Calculated properties

At the HISS level, LuRhAu$_{2}$ in No. 123 shows a calculated band gap of 0.0 eV.
At the r2SCAN meta-GGA level, Lu$_{2}$AuO$_{2}$ in No. 139 shows an enthalpy of formation of -2.8 eV/atom.
At the PBEsol+SOC level, CaLaPrZn in I4/mmm shows a mean density of states in a window of roughly ±0.2 eV centred on E$_{F}$ of 2.903 states/eV per atom, a maximum site-projected spin moment of 2.082 Bohr magnetons and a maximum absolute site-resolved orbital moment m$_{orb}$ of 1.664 Bohr magnetons.
At the r2SCAN meta-GGA level, Y$_{3}$AlN$_{4}$ in No. 160 shows a length of lattice vector a of 3.572 angstrom, a unit cell dimension c of 35.43 angstrom, a calculated density of 4.450 g/cm3 and an average nearest-neighbor distance of 2.125 angstrom.
According to r2SCAN meta-GGA, ZrSe2 in Pnma (remark: without LO-TO splitting) has a highest optical phonon frequency at Γ of 237 cm-1.
At the DFT (PBEsol) level, ordered In$_{0.5}$Ga$_{0.5}$As$_{0.25}$Sb$_{0.75}$ in No. 115 (on the lattice of In2Al2AsSb3) shows a lowest Γ-point phonon frequency excluding acoustic modes (imaginary reported as negative) of 40.80 cm-1.
At the MACE-MPA-0 (machine-learned potential) level, CuCNS in P63mc (+1% biaxial strain in the (10-10) plane, other dimensions held) shows a strain energy of 1.728 meV per atom and an avg. in-plane stress (+ = tension) of 1.505 GPa.
At the AM05 level, Ti3Ge4Si2 in C222 shows a cell volume per atom of 15 Å³ per atom.